Computed values

Ag segregated at the Σ7 (21$\bar{3}$0)[0001] symmetric tilt grain boundary in hcp Ru, solute coverage of one atom per 0.61 nm² / r2SCAN meta-GGA (remark: not checked against measurements; the host has moments that may be an artifact) / surface binding energy of the solute relative to a substitutional site in bulk Ru, negative for binding, at the most stable site on either fracture surface -2.62 eV